Relaxed structures from a DFT study of Se substituting for Cu at the Σ5 (210)[001] symmetric tilt grain boundary in fcc Cu; one Se atom per 0.14 nm² of boundary, pulled along its normal at 0 K with the lateral lattice held, 30-site bicrystal 3.6 Å across at its narrowest with boundaries 12 Å apart

They can include metastable forms, forms that only their symmetry keeps from distorting, and reference structures, such as a clean host or a free molecule. Many lattices were held, and may come from another functional. Learned potentials proposed many of the starting structures, and made any amorphous part.

A periodic cell (28 Cu and 2 Se atoms), relaxed in r2SCAN with the lattice held, which leaves a compressive stress of 7.3 GPa along z:
30
Lattice="3.5828 0 0 -1.7914 4.0057 0 0 0 24.735" pbc="T T T"
Cu 0.922 0.295 0.304
Cu 0.922 2.762 1.194
Cu 2.713 1.152 1.862
Cu -0.87 3.561 2.666
Cu 0.922 1.926 3.457
Cu 2.713 0.316 4.221
Cu -0.869 2.7 4.99
Cu 0.921 1.068 5.768
Cu 0.922 3.448 6.534
Cu 2.713 1.824 7.31
Cu 0.921 0.208 8.1
Cu 0.92 2.639 8.839
Cu 2.713 0.997 9.646
Cu -0.873 3.381 10.511
Se 0.922 1.706 11.279
Cu 0.867 3.711 12.672
Cu 0.867 1.244 13.561
Cu -0.924 2.855 14.229
Cu 2.66 0.446 15.033
Cu 0.867 2.081 15.824
Cu -0.924 3.691 16.588
Cu 2.658 1.307 17.356
Cu 0.867 2.94 18.135
Cu 0.866 0.559 18.9
Cu -0.924 2.184 19.677
Cu 0.867 3.799 20.467
Cu 0.868 1.368 21.206
Cu -0.925 3.01 22.013
Cu 2.661 0.626 22.878
Se 0.866 2.301 23.646

A periodic cell (28 Cu and 2 Se atoms), relaxed in r2SCAN with the lattice held, which leaves a compressive stress of 2.2 GPa along z:
30
Lattice="3.5828 0 0 -1.7914 4.0057 0 0 0 25.4771" pbc="T T T"
Cu 1.284 0.231 0.387
Cu 1.278 2.627 1.228
Cu 3.072 1.023 1.974
Cu -0.522 3.445 2.763
Cu 1.286 1.831 3.564
Cu 3.069 0.227 4.362
Cu -0.505 2.625 5.139
Cu 1.277 1.009 5.935
Cu 1.285 3.403 6.721
Cu -0.513 1.795 7.513
Cu 1.287 0.191 8.317
Cu 1.277 2.624 9.077
Cu 3.082 1.006 9.891
Cu -0.53 3.379 10.725
Se 1.247 1.702 11.684
Cu 0.504 3.769 13.126
Cu 0.509 1.374 13.966
Cu -1.285 2.977 14.712
Cu 2.309 0.556 15.5
Cu 0.502 2.17 16.301
Cu -1.282 3.773 17.099
Cu 2.292 1.375 17.876
Cu 0.51 2.99 18.671
Cu 0.502 0.597 19.458
Cu 2.3 2.205 20.25
Cu 0.5 3.808 21.054
Cu 0.509 1.375 21.814
Cu -1.296 2.992 22.627
Cu 2.316 0.619 23.462
Se 0.538 2.297 24.421

A periodic cell (28 Cu and 2 Se atoms), relaxed in r2SCAN with the lattice held, which leaves a tensile stress of 2.9 GPa along z:
30
Lattice="3.5828 0 0 -1.7914 4.0057 0 0 0 26.2191" pbc="T T T"
Cu 1.312 0.198 0.439
Cu 1.291 2.585 1.275
Cu 3.091 0.986 2.062
Cu -0.505 3.417 2.853
Cu 1.302 1.818 3.672
Cu 3.087 0.222 4.494
Cu -0.488 2.63 5.286
Cu 1.294 1.025 6.1
Cu 1.302 3.429 6.903
Cu -0.496 1.829 7.716
Cu 1.305 0.235 8.541
Cu 1.296 2.675 9.309
Cu 3.098 1.065 10.14
Cu -0.516 3.424 11.002
Se 1.215 1.728 12.036
Cu 0.477 3.814 13.549
Cu 0.497 1.427 14.387
Cu -1.302 3.026 15.175
Cu 2.294 0.595 15.965
Cu 0.486 2.194 16.784
Cu -1.298 3.79 17.607
Cu 2.277 1.382 18.399
Cu 0.494 2.988 19.213
Cu 0.487 0.584 20.016
Cu 2.285 2.184 20.828
Cu 0.484 3.779 21.653
Cu 0.493 1.339 22.421
Cu -1.309 2.949 23.252
Cu 2.306 0.59 24.112
Se 0.573 2.287 25.145

A periodic cell (28 Cu and 2 Se atoms), relaxed in r2SCAN with the lattice held, which leaves a tensile stress of 6.9 GPa along z:
30
Lattice="3.5828 0 0 -1.7914 4.0057 0 0 0 26.9612" pbc="T T T"
Cu 1.33 0.139 0.505
Cu 1.3 2.523 1.333
Cu 3.102 0.928 2.156
Cu -0.494 3.363 2.955
Cu 1.312 1.773 3.788
Cu 3.097 0.183 4.632
Cu -0.479 2.599 5.438
Cu 1.304 1.003 6.27
Cu 1.31 3.414 7.088
Cu -0.488 1.821 7.92
Cu 1.315 0.233 8.763
Cu 1.307 2.677 9.538
Cu -0.475 1.072 10.387
Cu -0.513 3.424 11.269
Se 1.166 1.696 12.386
Cu 0.464 3.882 13.985
Cu 0.494 1.498 14.813
Cu -1.308 3.092 15.636
Cu 2.288 0.656 16.434
Cu 0.482 2.245 17.267
Cu -1.302 3.833 18.111
Cu 2.273 1.418 18.918
Cu 0.491 3.015 19.75
Cu 0.484 0.602 20.567
Cu 2.282 2.196 21.399
Cu 0.48 3.783 22.243
Cu 0.488 1.338 23.018
Cu -1.313 2.942 23.866
Cu 2.309 0.591 24.749
Se 0.634 2.317 25.867

A periodic cell (28 Cu and 2 Se atoms), relaxed in r2SCAN with the lattice held, which leaves a tensile stress of 7.7 GPa along z:
30
Lattice="3.5828 0 0 -1.7914 4.0057 0 0 0 27.7032" pbc="T T T"
Cu 0.021 3.742 0.596
Cu 1.812 2.151 1.492
Cu 0.019 0.582 2.271
Cu 0.019 3.019 3.095
Cu 1.811 1.416 3.921
Cu 1.811 3.838 4.774
Cu 0.02 2.252 5.579
Cu 1.812 0.661 6.421
Cu 1.812 3.078 7.239
Cu 0.021 1.5 8.071
Cu 0.021 3.908 8.92
Cu 1.813 2.35 9.736
Cu 0.02 0.753 10.493
Cu 0.025 3.148 11.472
Se -0.01 0.976 12.903
Cu 1.778 0.267 14.447
Cu -0.014 1.859 15.343
Cu 1.78 3.428 16.122
Cu 1.78 0.993 16.946
Cu -0.012 2.595 17.772
Cu -0.013 0.174 18.625
Cu 1.778 1.761 19.43
Cu -0.014 3.352 20.272
Cu -0.014 0.937 21.089
Cu 1.777 2.516 21.922
Cu 1.777 0.108 22.771
Cu -0.014 1.668 23.585
Cu 1.778 3.266 24.345
Cu 1.774 0.87 25.318
Se 1.81 3.03 26.756

A periodic cell (28 Cu and 2 Se atoms), relaxed in r2SCAN with the lattice held, which leaves a tensile stress of 10.6 GPa along z:
30
Lattice="3.5828 0 0 -1.7914 4.0057 0 0 0 28.4453" pbc="T T T"
Cu 0.04 3.569 0.635
Cu 1.831 2.015 1.59
Cu 0.038 0.436 2.355
Cu 0.038 2.875 3.194
Cu 1.83 1.274 4.047
Cu 1.831 3.701 4.909
Cu 0.04 2.118 5.728
Cu 1.832 0.532 6.59
Cu 1.833 2.95 7.418
Cu 0.042 1.371 8.27
Cu 0.042 3.787 9.136
Cu 1.834 2.224 9.947
Cu 0.04 0.62 10.751
Cu 0.049 3.008 11.714
Se -0.029 0.907 13.201
Cu 1.755 0.442 14.858
Cu -0.036 1.994 15.816
Cu 1.757 3.574 16.58
Cu 1.758 1.135 17.419
Cu -0.034 2.736 18.273
Cu -0.035 0.309 19.134
Cu 1.756 1.891 19.954
Cu -0.036 3.477 20.816
Cu -0.036 1.059 21.643
Cu 1.755 2.637 22.496
Cu 1.755 0.221 23.362
Cu -0.037 1.784 24.173
Cu 1.757 3.388 24.976
Cu 1.748 1 25.938
Se 1.825 3.1 27.425

A periodic cell (28 Cu and 2 Se atoms), relaxed in r2SCAN with the lattice held, which leaves a tensile stress of 12.7 GPa along z:
30
Lattice="3.5828 0 0 -1.7914 4.0057 0 0 0 29.1874" pbc="T T T"
Cu 0.062 3.4 0.659
Cu 1.853 1.863 1.726
Cu 0.059 0.269 2.453
Cu 0.059 2.709 3.312
Cu 1.851 1.103 4.193
Cu 1.852 3.531 5.055
Cu 0.06 1.949 5.891
Cu 1.852 0.363 6.769
Cu 1.852 2.781 7.604
Cu 0.061 1.2 8.474
Cu 0.06 3.623 9.356
Cu 1.852 2.056 10.162
Cu 0.057 0.448 11.003
Cu 0.074 2.828 11.961
Se -0.046 0.784 13.478
Cu 1.734 0.604 15.254
Cu -0.057 2.14 16.324
Cu 1.737 3.735 17.05
Cu 1.737 1.295 17.909
Cu -0.055 2.9 18.791
Cu -0.056 0.472 19.653
Cu 1.736 2.054 20.489
Cu -0.055 3.64 21.367
Cu -0.055 1.221 22.201
Cu 1.736 2.802 23.071
Cu 1.737 0.379 23.953
Cu -0.055 1.945 24.759
Cu 1.74 3.553 25.599
Cu 1.724 1.173 26.558
Se 1.842 3.219 28.073

A periodic cell (28 Cu and 2 Se atoms), relaxed in r2SCAN with the lattice held, which leaves a tensile stress of 14.7 GPa along z:
30
Lattice="3.5828 0 0 -1.7914 4.0057 0 0 0 29.9294" pbc="T T T"
Cu 0.05 3.346 0.671
Cu 1.839 1.819 1.843
Cu 0.045 0.213 2.553
Cu 0.045 2.656 3.433
Cu 1.837 1.051 4.334
Cu 1.837 3.48 5.204
Cu 0.045 1.899 6.058
Cu 1.836 0.314 6.95
Cu 1.836 2.734 7.797
Cu 0.045 1.152 8.682
Cu 0.045 3.579 9.582
Cu 1.837 2.012 10.388
Cu 0.042 0.4 11.259
Cu 0.058 2.77 12.227
Se -0.034 0.74 13.764
Cu 1.749 0.663 15.634
Cu -0.04 2.186 16.803
Cu 1.754 3.79 17.514
Cu 1.754 1.347 18.394
Cu -0.038 2.952 19.295
Cu -0.039 0.522 20.165
Cu 1.753 2.103 21.019
Cu -0.039 3.687 21.91
Cu -0.039 1.267 22.758
Cu 1.752 2.849 23.643
Cu 1.751 0.422 24.541
Cu -0.04 1.988 25.349
Cu 1.755 3.6 26.217
Cu 1.737 1.23 27.194
Se 1.832 3.273 28.718

A periodic cell (28 Cu and 2 Se atoms), relaxed in r2SCAN with the lattice held, which leaves a tensile stress of 15.2 GPa along z:
30
Lattice="3.5828 0 0 -1.7914 4.0057 0 0 0 30.1149" pbc="T T T"
Cu 0.059 3.343 0.685
Cu 1.851 1.815 1.881
Cu 0.059 0.205 2.588
Cu 0.059 2.647 3.474
Cu 1.852 1.041 4.38
Cu 1.853 3.469 5.252
Cu 0.061 1.886 6.11
Cu 1.852 0.301 7.006
Cu 1.852 2.721 7.856
Cu 0.061 1.137 8.745
Cu 0.062 3.566 9.649
Cu 1.853 1.998 10.455
Cu 0.057 0.384 11.334
Cu 0.075 2.752 12.298
Se -0.04 0.742 13.85
Cu 1.735 0.671 15.738
Cu -0.055 2.194 16.926
Cu 1.738 3.801 17.635
Cu 1.737 1.357 18.52
Cu -0.055 2.961 19.423
Cu -0.056 0.531 20.297
Cu 1.736 2.111 21.154
Cu -0.055 3.694 22.048
Cu -0.055 1.272 22.898
Cu 1.736 2.854 23.788
Cu 1.736 0.425 24.689
Cu -0.056 1.99 25.497
Cu 1.74 3.6 26.369
Cu 1.723 1.229 27.357
Se 1.832 3.285 28.871

A periodic cell (28 Cu and 2 Se atoms), relaxed in PBEsol with the lattice held, which leaves a compressive stress of 6.0 GPa along z:
30
Lattice="3.5692 0 0 -1.7846 3.9905 0 0 0 24.6412" pbc="T T T"
Cu 0.909 0.223 0.233
Cu 0.911 2.702 1.176
Cu 2.695 1.104 1.808
Cu -0.875 3.511 2.629
Cu 0.91 1.879 3.427
Cu 2.694 0.281 4.184
Cu -0.875 2.66 4.96
Cu 0.91 1.037 5.741
Cu 0.91 3.414 6.507
Cu 2.694 1.798 7.287
Cu 0.91 0.193 8.079
Cu 0.909 2.614 8.817
Cu 2.696 0.975 9.632
Cu -0.877 3.368 10.503
Se 0.914 1.715 11.227
Cu 0.87 3.763 12.554
Cu 0.867 1.284 13.496
Cu -0.917 2.883 14.128
Cu 2.653 0.475 14.949
Cu 0.868 2.107 15.747
Cu -0.916 3.705 16.504
Cu 2.653 1.327 17.28
Cu 0.869 2.949 18.061
Cu 0.868 0.572 18.827
Cu -0.916 2.188 19.607
Cu 0.869 3.794 20.399
Cu 0.87 1.373 21.137
Cu -0.917 3.011 21.952
Cu 2.656 0.619 22.823
Se 0.865 2.272 23.547

A periodic cell (28 Cu and 2 Se atoms), relaxed in PBEsol with the lattice held, which leaves a compressive stress of 0.4 GPa along z:
30
Lattice="3.5692 0 0 -1.7846 3.9905 0 0 0 25.3805" pbc="T T T"
Cu 0.902 0.195 0.299
Cu 0.902 2.636 1.217
Cu 2.687 1.04 1.91
Cu -0.884 3.458 2.722
Cu 0.902 1.846 3.536
Cu 2.686 0.256 4.323
Cu -0.882 2.649 5.11
Cu 0.901 1.04 5.909
Cu 0.902 3.429 6.695
Cu 2.686 1.827 7.492
Cu 0.901 0.234 8.303
Cu 0.9 2.661 9.058
Cu 2.687 1.039 9.883
Cu -0.885 3.414 10.762
Se 0.901 1.751 11.581
Cu 0.863 3.794 12.99
Cu 0.862 1.353 13.908
Cu -0.923 2.948 14.601
Cu 2.647 0.53 15.413
Cu 0.862 2.143 16.226
Cu -0.923 3.733 17.014
Cu 2.645 1.34 17.8
Cu 0.861 2.949 18.599
Cu 0.86 0.56 19.386
Cu -0.924 2.163 20.182
Cu 0.86 3.756 20.994
Cu 0.861 1.329 21.748
Cu -0.926 2.951 22.574
Cu 2.645 0.576 23.452
Se 0.858 2.238 24.272

A periodic cell (28 Cu and 2 Se atoms), relaxed in PBEsol with the lattice held, which leaves a tensile stress of 4.0 GPa along z:
30
Lattice="3.5692 0 0 -1.7846 3.9905 0 0 0 26.1197" pbc="T T T"
Cu 1.347 0.181 0.405
Cu 1.334 2.561 1.246
Cu 3.125 0.972 2.03
Cu -0.457 3.392 2.825
Cu 1.343 1.799 3.646
Cu 3.12 0.212 4.465
Cu -0.442 2.612 5.26
Cu 1.333 1.015 6.076
Cu 1.34 3.413 6.88
Cu -0.451 1.821 7.691
Cu 1.342 0.233 8.518
Cu 1.332 2.659 9.29
Cu -0.441 1.058 10.121
Cu -0.474 3.417 10.98
Se 1.273 1.747 11.988
Cu 0.415 3.806 13.465
Cu 0.428 1.426 14.305
Cu 2.206 3.015 15.089
Cu 2.219 0.596 15.885
Cu 0.419 2.188 16.706
Cu -1.358 3.776 17.525
Cu 2.203 1.376 18.32
Cu 0.428 2.973 19.136
Cu 0.421 0.575 19.94
Cu 2.213 2.167 20.751
Cu 0.419 3.755 21.578
Cu 0.429 1.329 22.35
Cu 2.202 2.931 23.18
Cu 2.235 0.57 24.039
Se 0.487 2.238 25.047

A periodic cell (28 Cu and 2 Se atoms), relaxed in PBEsol with the lattice held, which leaves a tensile stress of 8.2 GPa along z:
30
Lattice="3.5692 0 0 -1.7846 3.9905 0 0 0 26.8589" pbc="T T T"
Cu 1.368 0.136 0.457
Cu 1.342 2.512 1.296
Cu 3.138 0.924 2.115
Cu -0.445 3.348 2.917
Cu 1.355 1.765 3.754
Cu 3.133 0.183 4.595
Cu -0.429 2.59 5.405
Cu 1.347 1 6.238
Cu 1.354 3.405 7.06
Cu -0.437 1.819 7.888
Cu 1.358 0.238 8.736
Cu 1.349 2.669 9.517
Cu -0.426 1.073 10.362
Cu -0.466 3.423 11.258
Se 1.234 1.735 12.324
Cu 0.388 3.846 13.886
Cu 0.415 1.471 14.725
Cu 2.187 3.058 15.544
Cu 2.201 0.633 16.346
Cu 0.402 2.217 17.184
Cu -1.376 3.799 18.024
Cu 2.186 1.392 18.834
Cu 0.41 2.981 19.668
Cu 0.403 0.576 20.488
Cu 2.195 2.162 21.318
Cu 0.4 3.743 22.165
Cu 0.41 1.311 22.945
Cu 2.185 2.908 23.791
Cu 2.224 0.558 24.685
Se 0.526 2.246 25.754

A periodic cell (28 Cu and 2 Se atoms), relaxed in PBEsol with the lattice held, which leaves a tensile stress of 7.7 GPa along z:
30
Lattice="3.5692 0 0 -1.7846 3.9905 0 0 0 28.3374" pbc="T T T"
Cu -0.013 3.161 0.815
Cu 1.771 1.591 1.685
Cu 3.556 0.013 2.421
Cu -0.014 2.426 3.253
Cu 1.772 0.834 4.109
Cu 1.772 3.248 4.929
Cu -0.012 1.67 5.743
Cu 1.772 0.085 6.578
Cu 1.773 2.492 7.405
Cu -0.011 0.902 8.23
Cu -0.011 3.315 9.071
Cu 1.773 1.752 9.85
Cu -0.012 0.15 10.721
Cu -0.008 2.501 11.613
Se 1.782 0.847 12.521
Cu 1.781 0.815 14.982
Cu -0.004 2.386 15.853
Cu 1.781 3.963 16.588
Cu 1.781 1.55 17.421
Cu -0.005 3.142 18.278
Cu -0.006 0.728 19.096
Cu 1.779 2.306 19.912
Cu -0.006 3.892 20.746
Cu -0.007 1.484 21.573
Cu 1.778 3.074 22.399
Cu 1.777 0.661 23.24
Cu -0.007 2.223 24.018
Cu 1.778 3.825 24.89
Cu 1.774 1.474 25.783
Se -0.016 3.129 26.691

A periodic cell (28 Cu and 2 Se atoms), relaxed in PBEsol with the lattice held, which leaves a tensile stress of 10.3 GPa along z:
30
Lattice="3.5692 0 0 -1.7846 3.9905 0 0 0 29.0767" pbc="T T T"
Cu -0.017 3.142 0.872
Cu 1.767 1.573 1.8
Cu 1.767 3.981 2.525
Cu -0.017 2.412 3.372
Cu 1.769 0.82 4.248
Cu 1.768 3.236 5.074
Cu -0.016 1.661 5.904
Cu 1.768 0.078 6.752
Cu 1.769 2.488 7.59
Cu -0.015 0.901 8.429
Cu -0.014 3.316 9.286
Cu 1.77 1.753 10.07
Cu -0.015 0.154 10.957
Cu -0.012 2.503 11.867
Se 1.775 0.854 12.8
Cu 1.778 0.828 15.406
Cu -0.006 2.396 16.335
Cu 1.779 3.979 17.06
Cu 1.778 1.558 17.906
Cu -0.008 3.15 18.783
Cu -0.008 0.734 19.61
Cu 1.777 2.309 20.439
Cu -0.007 3.892 21.287
Cu -0.008 1.483 22.126
Cu 1.776 3.07 22.964
Cu 1.775 0.655 23.821
Cu -0.009 2.218 24.606
Cu 1.776 3.816 25.492
Cu 1.773 1.467 26.402
Se -0.016 3.115 27.333

A periodic cell (28 Cu and 2 Se atoms), relaxed in PBEsol with the lattice held, which leaves a tensile stress of 9.6 GPa along z:
30
Lattice="3.5692 0 0 -1.7846 3.9905 0 0 0 27.2286" pbc="T T T"
Cu 1.366 0.041 0.513
Cu 1.333 2.416 1.329
Cu 3.132 0.835 2.166
Cu -0.453 3.259 2.975
Cu 1.346 1.678 3.815
Cu 3.125 0.097 4.665
Cu -0.438 2.506 5.482
Cu 1.337 0.921 6.323
Cu 1.343 3.328 7.153
Cu -0.447 1.744 7.988
Cu 1.346 0.166 8.843
Cu 1.337 2.601 9.628
Cu -0.441 1.008 10.482
Cu -0.475 3.356 11.391
Se 1.26 1.65 12.457
Cu 0.383 3.942 14.13
Cu 0.416 1.566 14.944
Cu -1.383 3.147 15.78
Cu 2.202 0.724 16.59
Cu 0.404 2.305 17.429
Cu -1.374 3.887 18.28
Cu 2.19 1.477 19.095
Cu 0.413 3.063 19.937
Cu 0.407 0.656 20.766
Cu 2.197 2.241 21.601
Cu 0.404 3.819 22.455
Cu 0.413 1.385 23.24
Cu 2.191 2.978 24.093
Cu 2.226 0.629 25.001
Se 0.497 2.336 26.069

A periodic cell (28 Cu and 2 Se atoms), relaxed in PBEsol with the lattice held, which leaves a tensile stress of 10.5 GPa along z:
30
Lattice="3.5692 0 0 -1.7846 3.9905 0 0 0 29.2615" pbc="T T T"
Cu -0.007 3.144 0.919
Cu 1.777 1.577 1.845
Cu 1.777 3.983 2.569
Cu -0.007 2.414 3.419
Cu 1.779 0.823 4.297
Cu 1.78 3.238 5.124
Cu -0.006 1.664 5.955
Cu 1.779 0.081 6.804
Cu 1.78 2.491 7.643
Cu -0.004 0.905 8.483
Cu -0.004 3.32 9.34
Cu 1.781 1.756 10.127
Cu -0.005 0.16 11.014
Cu -0.002 2.509 11.924
Se 1.785 0.864 12.853
Cu 1.783 0.839 15.531
Cu -0.003 2.407 16.459
Cu 3.567 0.001 17.183
Cu 1.782 1.57 18.033
Cu -0.004 3.161 18.91
Cu -0.004 0.745 19.736
Cu 1.78 2.32 20.568
Cu -0.004 3.903 21.417
Cu -0.005 1.493 22.256
Cu 1.779 3.08 23.095
Cu 1.777 0.664 23.952
Cu -0.007 2.23 24.74
Cu 1.778 3.826 25.627
Cu 1.776 1.476 26.537
Se -0.011 3.122 27.462

A periodic cell (28 Cu and 2 Se atoms), relaxed in RPBE with the lattice held, which leaves a compressive stress of 4.9 GPa along z:
30
Lattice="3.6801 0 0 -1.84 4.1144 0 0 0 25.4065" pbc="T T T"
Cu 0.93 0.28 0.29
Cu 0.931 2.818 1.213
Cu 2.771 1.162 1.895
Cu -0.91 3.639 2.723
Cu 0.93 1.962 3.54
Cu 2.771 0.311 4.327
Cu -0.909 2.762 5.12
Cu 0.931 1.088 5.923
Cu 0.931 3.536 6.711
Cu 2.771 1.869 7.513
Cu 0.931 0.213 8.328
Cu 0.931 2.71 9.082
Cu 2.772 1.016 9.92
Cu -0.91 3.47 10.809
Se 0.932 1.764 11.573
Cu 0.903 3.828 12.992
Cu 0.902 1.288 13.916
Cu -0.938 2.944 14.597
Cu 2.743 0.467 15.426
Cu 0.903 2.145 16.243
Cu -0.937 3.795 17.03
Cu 2.743 1.344 17.823
Cu 0.903 3.018 18.626
Cu 0.902 0.569 19.414
Cu -0.937 2.237 20.216
Cu 0.903 3.893 21.031
Cu 0.903 1.395 21.785
Cu -0.937 3.09 22.622
Cu 2.744 0.636 23.512
Se 0.904 2.342 24.276

A periodic cell (28 Cu and 2 Se atoms), relaxed in RPBE with the lattice held, which leaves a compressive stress of 0.8 GPa along z:
30
Lattice="3.6801 0 0 -1.84 4.1144 0 0 0 26.1687" pbc="T T T"
Cu 0.941 0.252 0.368
Cu 0.941 2.754 1.253
Cu 2.781 1.101 2
Cu -0.9 3.587 2.82
Cu 0.942 1.931 3.652
Cu 2.782 0.29 4.47
Cu -0.897 2.756 5.273
Cu 0.942 1.098 6.094
Cu 0.944 3.56 6.904
Cu 2.784 1.907 7.722
Cu 0.944 0.264 8.557
Cu 0.943 2.768 9.326
Cu 2.786 1.091 10.173
Cu -0.897 3.526 11.07
Se 0.944 1.811 11.934
Cu 0.889 3.851 13.452
Cu 0.89 1.35 14.338
Cu -0.95 3.003 15.085
Cu 2.731 0.516 15.903
Cu 0.89 2.171 16.736
Cu -0.95 3.813 17.554
Cu 2.729 1.347 18.358
Cu 0.89 3.006 19.178
Cu 0.888 0.544 19.988
Cu -0.951 2.197 20.806
Cu 0.888 3.839 21.641
Cu 0.889 1.334 22.411
Cu -0.953 3.011 23.258
Cu 2.73 0.576 24.155
Se 0.889 2.29 25.018

A periodic cell (28 Cu and 2 Se atoms), relaxed in RPBE with the lattice held, which leaves a tensile stress of 2.6 GPa along z:
30
Lattice="3.6801 0 0 -1.84 4.1144 0 0 0 26.9309" pbc="T T T"
Cu 1.395 0.149 0.445
Cu 1.372 2.593 1.289
Cu 3.222 0.955 2.105
Cu -0.473 3.451 2.919
Cu 1.383 1.809 3.759
Cu 3.216 0.17 4.608
Cu -0.456 2.644 5.422
Cu 1.374 0.998 6.261
Cu 1.382 3.468 7.089
Cu -0.465 1.824 7.923
Cu 1.385 0.188 8.774
Cu 1.374 2.694 9.56
Cu -0.455 1.041 10.418
Cu -0.49 3.465 11.298
Se 1.29 1.705 12.344
Cu 0.442 3.94 13.91
Cu 0.464 1.497 14.754
Cu -1.386 3.135 15.571
Cu 2.31 0.64 16.384
Cu 0.453 2.281 17.225
Cu -1.379 3.921 18.073
Cu 2.293 1.448 18.888
Cu 0.462 3.094 19.726
Cu 0.455 0.624 20.554
Cu 2.302 2.269 21.389
Cu 0.452 3.905 22.239
Cu 0.462 1.4 23.025
Cu 2.291 3.053 23.884
Cu 2.327 0.629 24.763
Se 0.544 2.392 25.809

A periodic cell (28 Cu and 2 Se atoms), relaxed in RPBE with the lattice held, which leaves a tensile stress of 3.6 GPa along z:
30
Lattice="3.6801 0 0 -1.84 4.1144 0 0 0 27.6931" pbc="T T T"
Cu -0.536 3.894 0.643
Cu 1.285 2.253 1.426
Cu 3.138 0.634 2.248
Cu -0.562 3.121 3.089
Cu 1.288 1.481 3.915
Cu 1.283 3.959 4.778
Cu -0.551 2.323 5.594
Cu 1.285 0.686 6.435
Cu 1.289 3.158 7.277
Cu -0.552 1.517 8.11
Cu -0.557 3.999 8.961
Cu 1.278 2.396 9.757
Cu 3.119 0.756 10.618
Cu -0.573 3.175 11.516
Se 1.417 1.36 12.523
Cu 2.367 0.201 14.489
Cu 0.547 1.842 15.273
Cu -1.306 3.461 16.094
Cu 2.393 0.974 16.936
Cu 0.543 2.613 17.762
Cu 0.548 0.134 18.626
Cu 2.383 1.77 19.441
Cu 0.547 3.406 20.283
Cu 0.543 0.933 21.124
Cu 2.384 2.575 21.958
Cu 2.389 0.092 22.809
Cu 0.554 1.696 23.605
Cu -1.287 3.335 24.466
Cu 2.407 0.915 25.363
Se 0.418 2.73 26.373

A periodic cell (28 Cu and 2 Se atoms), relaxed in RPBE with the lattice held, which leaves a tensile stress of 5.6 GPa along z:
30
Lattice="3.6801 0 0 -1.84 4.1144 0 0 0 29.2175" pbc="T T T"
Cu -0.016 3.279 0.84
Cu 1.824 1.663 1.772
Cu 3.664 0.033 2.508
Cu -0.016 2.527 3.363
Cu 1.826 0.88 4.256
Cu 1.826 3.368 5.096
Cu -0.014 1.741 5.934
Cu 1.826 0.104 6.794
Cu 1.827 2.583 7.646
Cu -0.013 0.942 8.496
Cu -0.012 3.43 9.363
Cu 1.827 1.822 10.154
Cu -0.014 0.17 11.058
Cu -0.011 2.583 11.982
Se 1.834 0.859 12.895
Cu 1.835 0.819 15.449
Cu -0.005 2.435 16.381
Cu 1.835 4.065 17.116
Cu 1.835 1.571 17.972
Cu -0.007 3.219 18.865
Cu -0.007 0.731 19.705
Cu 1.833 2.358 20.542
Cu -0.007 3.995 21.403
Cu -0.008 1.516 22.255
Cu 1.831 3.158 23.105
Cu 1.831 0.67 23.971
Cu -0.008 2.277 24.763
Cu 1.832 3.929 25.666
Cu 1.829 1.516 26.59
Se -0.017 3.24 27.503

A periodic cell (28 Cu and 2 Se atoms), relaxed in RPBE with the lattice held, which leaves a tensile stress of 6.6 GPa along z:
30
Lattice="3.6801 0 0 -1.84 4.1144 0 0 0 29.5986" pbc="T T T"
Cu -0.016 3.262 0.871
Cu 1.823 1.648 1.832
Cu 3.663 0.016 2.563
Cu -0.017 2.514 3.425
Cu 1.825 0.868 4.328
Cu 1.825 3.357 5.173
Cu -0.015 1.732 6.018
Cu 1.824 0.097 6.886
Cu 1.825 2.577 7.743
Cu -0.014 0.936 8.602
Cu -0.013 3.425 9.476
Cu 1.826 1.817 10.269
Cu -0.014 0.168 11.181
Cu -0.012 2.578 12.118
Se 1.832 0.858 13.039
Cu 1.827 0.824 15.67
Cu -0.013 2.438 16.63
Cu 1.828 4.071 17.362
Cu 1.827 1.573 18.224
Cu -0.014 3.22 19.127
Cu -0.015 0.732 19.972
Cu 1.826 2.357 20.816
Cu -0.015 3.993 21.684
Cu -0.016 1.513 22.542
Cu 1.823 3.153 23.399
Cu 1.822 0.663 24.274
Cu -0.017 2.271 25.069
Cu 1.824 3.921 25.979
Cu 1.823 1.508 26.916
Se -0.022 3.227 27.837

A periodic cell (28 Cu and 2 Se atoms), relaxed in RPBE with the lattice held, which leaves a tensile stress of 6.9 GPa along z:
30
Lattice="3.6801 0 0 -1.84 4.1144 0 0 0 29.7891" pbc="T T T"
Cu -0.027 3.251 0.891
Cu 1.813 1.636 1.859
Cu 3.653 0.002 2.588
Cu -0.027 2.5 3.456
Cu 1.815 0.854 4.362
Cu 1.815 3.343 5.207
Cu -0.025 1.718 6.057
Cu 1.815 0.083 6.925
Cu 1.816 2.564 7.787
Cu -0.023 0.923 8.646
Cu -0.022 3.413 9.523
Cu 1.817 1.804 10.32
Cu -0.023 0.156 11.234
Cu -0.02 2.569 12.172
Se 1.827 0.85 13.088
Cu 1.833 0.823 15.789
Cu -0.007 2.437 16.756
Cu 1.834 4.071 17.485
Cu 1.832 1.574 18.353
Cu -0.01 3.219 19.258
Cu -0.01 0.73 20.103
Cu 1.831 2.355 20.953
Cu -0.01 3.989 21.822
Cu -0.01 1.508 22.684
Cu 1.829 3.149 23.543
Cu 1.828 0.658 24.42
Cu -0.011 2.267 25.217
Cu 1.83 3.916 26.132
Cu 1.827 1.504 27.069
Se -0.02 3.222 27.987
